Computed values

DFT-r2SCAN run on RhRuO4 [I4_1md] finished: mean Bader charge (Rh) = 1.64 e, mean Bader charge (Ru) = 1.95 e, mean Bader charge (O) = -0.90 e
DFT-r2SCAN run on TbIr2Si2 [I4/mmm] finished: mean Bader charge (Tb) = 1.69 e, mean Bader charge (Ir) = -1.61 e, mean Bader charge (Si) = 0.77 e
DFT-r2SCAN run on BiScTaO6 [P42nm] finished: mean Bader charge (Bi) = 2.28 e, mean Bader charge (Sc) = 2.15 e, mean Bader charge (Ta) = 3.03 e, mean Bader charge (O) = -1.24 e
DFT-r2SCAN run on PbB4S7 [Pmn21] finished: mean Bader charge (Pb) = 1.15 e, mean Bader charge (B) = 1.61 e, mean Bader charge (S) = -1.08 e
DFT-r2SCAN run on chalcopyrite CuAlS2 [I-42d] finished: mean Bader charge (Cu) = 0.53 e, mean Bader charge (Al) = 2.34 e, mean Bader charge (S) = -1.43 e
r²SCAN+rVV10 run on C9H9NO2 [P-1] finished: mean Bader charge (C) = 0.26 e, mean Bader charge (H) = 0.17 e, mean Bader charge (O) = -1.23 e, mean Bader charge (N) = -1.35 e
r²SCAN+rVV10 run on C13H19ClINO [P-1] finished: mean Bader charge (C) = 0.11 e, mean Bader charge (H) = 0.09 e, mean Bader charge (O) = -1.18 e, mean Bader charge (N) = -1.07 e, mean Bader charge (I) = -0.71 e, mean Bader charge (Cl) = -0.25 e
DFT-r2SCAN run on low-temperature monoclinic BiPO4 finished: mean Bader charge (Bi) = 2.18 e, mean Bader charge (P) = 3.86 e, mean Bader charge (O) = -1.51 e